Simulation summary

- Cd4ZnSeTe4 [Cm], neutral tellurium vacancy (site 2 of 4), 30-atom cell, from the pure elements: r2SCAN meta-GGA formation energy E_f 2.8 eV
- Al5As3Se3 [Pmm2]: LAK volume per atom 25 A^3/atom
- Hf2Si (dihafnium silicide), (10-10) slab, about 12 Å thick, with Ta for the outermost Hf: DFT (PBEsol) mean distance to the closest neighbouring atom 2.684 Å, z_max − z_min of the atomic positions 10.46 Å, distance from a substituted site to the nearest host atom in the film 2.637 Å
- InAl4PSb4 [I-4]: MACE-MPA-0+D3(BJ) (machine-learned potential) ΔH_f -0.1 eV atom⁻¹
- cadmium cobalt oxide CdCoO2 [P4/mmm]: HSE06 hybrid DFT net magnetization 0.8 μB/atom
- titanium chromium arsenide TiCrAs [P-62m], neutral chromium antisite on the arsenic site (next to 3 Cr and 6 Ti), 27-atom cell: HSE12 density of electronic states g(E) within roughly 0.4 eV on either side of the Fermi level 0.207 states/eV per atom
- RuPtNi2Al4 [P4/mmm], neutral Ni vacancy (site 1 of 2), 32-atom cell: r2SCAN+rVV10 density of electronic states g(E) within roughly 0.4 eV on either side of the Fermi level 0.351 states/eV per atom
- CdHg2SeTe2(010) surface [Cmc2_1], 11.7 Å film: vdW-DF2 IP 5.4 eV
- nickel gallium fluoride NiGaF6 [R-3]: PET-OMat-S (machine-learned potential) lowest zone-center optical phonon frequency (negative if imaginary) 139.8 cm-1
- Pd3Au4Cu intermetallic [C2/m]: EAM (force field) compression modulus 170 GPa
- Cu2Bi2O2SSe [P4mm]: PBEsol+D3(BJ) (remark: doubtful: it includes the strain energy of another functional's geometry) ΔH_f -0.8 eV atom⁻¹
- Cd4HgS4Te(010) surface [Cm], 6.3 Å film: HSE06 hybrid DFT mean distance to the closest neighbouring atom 2.519 Å, slab thickness between the outermost nuclei 5.102 Å, minimum atomic pair distance r_min 2.450 Å
- Li2AlPt3Pd6 intermetallic [C2/m]: r2SCAN-L density of electronic states g(E) within roughly 0.4 eV on either side of the Fermi level 0.784 states/eV per atom
- Zr4MnRh3 intermetallic [P4/mmm], (110) facet, 4.6 Å film: HSE06 hybrid DFT (remark: doubtful: it includes the strain energy of another functional's geometry) γ_surf 1.8 J/m2
- tantalum iron silicide TaFeSi [Pnma], molybdenum substituting for tantalum, 1 in 8: r2SCAN+SOC density of electronic states g(E) within roughly 0.4 eV on either side of the Fermi level 0.628 states/eV per atom
- vanadium platinum boride VPtB [Cmcm], (001) facet, 10.2 Å film: DFT (PBEsol) work function Φ 4.6 eV